{"formula": "SrPdMnGe2", "sg": "I-4m2, no. 119", "xc": "LDA+SOC", "density of states within about 0.2 eV of the Fermi energy [states/eV per atom]": 0.658, "largest local magnetic moment (spin contribution) [μB]": 2.825, "maximum absolute local orbital moment [μB]": 0.006}
{"formula": "Na2PdH4", "sg": "I4/mmm, no. 139", "case": "(101)-oriented surface, film 12.3 angstroms in thickness", "xc": "HISS", "ionization potential (IP) [eV]": 6.31}
{"formula": "BaPtBi", "sg": "P-6m2, no. 187", "case": "Cs_Ba, 1 out of 8", "xc": "DFT (r2SCAN)", "ΔE_sub [eV]": 2.19}
{"formula": "Hf2MnIr", "sg": "P4/mmm, no. 123", "case": "(110)-oriented surface, film 9.0 angstroms in thickness", "xc": "DFT (r2SCAN)", "net magnetic moment μ [μB/atom]": 0.41}
{"formula": "TiV14W12", "sg": "I4/mmm, no. 139", "xc": "DFT (r2SCAN)", "density of states within about 0.4 eV of the Fermi energy [states/eV per atom]": 1.040}
{"formula": "Ba4AsBr5", "sg": "Immm, no. 71", "xc": "r2SCAN+rVV10", "average electron effective mass [m₀]": 0.48}
{"formula": "Sr4Au2N", "sg": "I4/mmm, no. 139", "xc": "HISS", "density of states within about 0.2 eV of the Fermi energy [states/eV per atom]": 0.376}
{"formula": "CuZnBi", "sg": "F-43m", "case": "(110) surface, 8.7 Å film", "xc": "DFT (PBEsol)", "calculated E_gap [eV]": 0.00}